trigonal MgCd2Se2Te(11-20) [P3m1], 4.4 Å thick layer
functional: WC
remark: doubtful: it includes the strain energy of another functional's geometry
surface energy: 0.32 J/m²

cubic Nb3Cr [Fm-3m]
functional: HISS
density of states within about 0.2 eV of the Fermi level: 0.995 states/eV per atom
mean Fermi velocity: 5.309 10⁵ m/s